r2SCAN predicts that Ca1 Cu1 Ga1 Ni1 (R3m) has a permittivity at 633 nm (ε1) of -4.1 and a permittivity at 633 nm (ε2) of 8.4. r2SCAN+rVV10 predicts that Br4 O3 Tc2 (C2/m) has a nearest neighbours (Tc–O) of 1.82 Å and a nearest neighbours (Tc–Br) of 2.44 Å. r2SCAN predicts that Al8 Ca3 Cu3 (C2/m) has an interband ε2 (0.5 eV) of 55, an interband ε2 (0.75 eV) of 48, an interband ε2 (1 eV) of 42, an interband ε2 (1.25 eV) of 34, an interband ε2 (1.5 eV) of 34 and an interband ε2 (2 eV) of 25. r2SCAN predicts that Ca1 Mg12 Zn5 (Immm) has a reflectance (450 nm) of 82 %, a reflectance (550 nm) of 81 %, a reflectance (633 nm) of 82 % and a reflectance (650 nm) of 82 %. r2SCAN predicts that Al1 Ge3 Pt4 Sr2 (P4̄m2) has a volume of 19.6 Å³/atom. r2SCAN predicts that C1 Ru2 Sn2 Y2 (C2/m) has a field gradient Vzz (Y) of 4.00 ×10²¹ V/m², a field gradient's asymmetry (Y) of 0.10, a field gradient Vzz (Ru) of 3.20 ×10²¹ V/m², a field gradient's asymmetry (Ru) of 0.56, a quadrupole coupling size (Ru) of 35.6 MHz and a highest NQR line (Ru) of 10.1 MHz. HSE06 predicts that K1 Np1 O3 (Pnma) has a calculated least direct gap of 2.72 eV. r2SCAN predicts that P1 Te2 Zr6 (P6̄2m) has a nearest neighbours (Zr–P) of 2.65 Å and a nearest neighbours (Zr–Te) of 2.95 Å. r2SCAN shifted to the HSE06 gap gives Ag1 Hg2 O4 P1 (Pbam) a refractive index at 589 nm (along a) of 2.24, a refractive index at 589 nm (along b) of 2.13 and a refractive index at 589 nm (along c) of 2.40. r2SCAN predicts that Rh2 Sc1 (Fd3̄m) has a states at the Fermi level of 0.57 per eV per atom. r2SCAN gives Ca8Au2Al (C2/m) a reflectance (450 nm) of 60 %, a reflectance (550 nm) of 64 %, a reflectance (633 nm) of 65 % and a reflectance (650 nm) of 66 %. r2SCAN predicts that Ga5 W2 (P4/mbm) has a plasma frequency of 3.33 eV, a rms Fermi velocity of 4.04 ×10⁵ m/s, a resistivity times mean free path of 19.8 ×10⁻¹⁶ Ω m², a lowest plasma frequency of 3.08 eV, a highest plasma frequency of 3.77 eV and a resistivity times mean free path along best axis of 17.6 ×10⁻¹⁶ Ω m². r2SCAN gives Ir2 La1 Zn2 (P4/mmm) an electrons per atom (filled shells, Zn 3d) of 10 and a band centre from the Fermi level (filled shells, Zn 3d) of -7.25 eV. r2SCAN predicts that LaZnGa6 (P4/mmm) has an elastic constant (C11) of 88.1 GPa, an elastic constant (C12) of 74.7 GPa, an elastic constant (C13) of 43.3 GPa, an elastic constant (C33) of 159 GPa, an elastic constant (C44) of 56.7 GPa and an elastic constant (C66) of 21.4 GPa. r2SCAN gives La1 Mg9 Zn3 (C2/m) an elastic constant (C44) of 48.2 GPa, an elastic constant (C55) of 32.1 GPa, an elastic constant (C66) of 35.4 GPa, an elastic constant (C15) of 0.8 GPa, an elastic constant (C25) of -4.9 GPa and an elastic constant (C35) of 2.8 GPa. r2SCAN+rVV10 gives Fr2 S5 U2 (Cmce) a nearest neighbours (U–S) of 2.70 Å and a nearest neighbours (Fr–S) of 3.50 Å.